According to HSE06, a neutral Ti-on-Ga antisite (next to 8 Ga and 4 Ti) in TiNbGa6 (P4/mmm) (32-atom cell) has a density of states within about 0.4 eV of the Fermi energy of 0.227 states/eV per atom.
At the PBEsol level, neutral H in an interstitial position in Ba3Mg2Al7 (C2/m, monoclinic) (36-atom supercell) shows a density of states within about 0.4 eV of the Fermi energy of 0.436 states/eV per atom.
At the r²SCAN-L level, a neutral Mg-on-Ag antisite (site 1 of 3) in Sr2MgAg4Ga3 (P-4m2) (30-atom cell) shows a density of states within about 0.4 eV of the Fermi energy of 0.517 states/eV per atom.
According to r²SCAN+D3(BJ), Pd substituting for In in Ti2InN (P63/mmc) (1 in 8) has a density of states within about 0.4 eV of the Fermi energy of 0.479 states/eV per atom.